DFT results

## cesium cadmium chloride Cs3Cd2Cl7 (I4/mmm)
HSE06 results
computed smallest direct gap: 4.312 eV